Computed values

Task: estimate the r2SCAN result for the zirconium self-interstitial (Zrᵢ) in monoclinic ZrO₂ (charge state +2).
Answer: q_Bader(Zr) for one atom 2.9 Å from the defect center 2.58 e, q_Bader(Zr) for one atom 3.0 Å from the defect center 2.60 e, q_Bader(O) for one atom 3.2 Å from the defect center -1.36 e, q_Bader(Zr) for one atom 3.2 Å from the defect center 2.64 e, q_Bader(Zr) for one atom 3.3 Å from the defect center 2.66 e and q_Bader(O) for one atom 3.4 Å from the defect center -1.36 e